DFT results

Task: estimate the r²SCAN result for the (11-20) surface of MgZnO2 in R3m (6.5 Å film).
Answer: electron affinity (EA) 3.25 eV

Task: estimate the rSCAN result for GaAlN2(1 1 0) in P4/mmm (thickness t = 6.2 Å).
Answer: electron affinity (EA) 3.54 eV

Q: What does LDA give for the (110) surface of zinc-blende GaSb in F-43m (12.8 Å film)?
A: The electron affinity (EA) is 4.29 eV.
Measurements on it find an electron affinity of 4.06 eV (single crystal, (110) face, photoelectric threshold minus gap).

Task: estimate the PBE+D4 result for a sheet of SbPO4 in P21/m (1 layer).
Answer: electron affinity (EA) 2.63 eV

Q: What does PBE+D3(BJ) give for a 2D sheet of β-GaS (1 layer thick)?
A: The electron affinity (EA) is 3.69 eV.

Task: estimate the rev-vdW-DF2 result for a sheet of ZrSSe in P3m1 (3 layers) (remark: doubtful).
Answer: electron affinity (EA) 5.38 eV

Task: estimate the HSE06@PBE result for PbF2(0 0 1) in P4_12_12 (thickness t = 6.0 Å).
Answer: electron affinity (EA) 1.67 eV

Task: estimate the HSE06+D3(BJ) result for InGa2AlSb4(11-20) in P3m1 (thickness t = 6.6 Å).
Answer: electron affinity (EA) 4.30 eV